DFT results

DD-r2SCANH run on tetragonal NaBeP (P4/nmm, tetragonal) finished: minimum direct energy gap less the fundamental gap with the dielectric-dependent hybrid DD-r²SCANH = 0.07 eV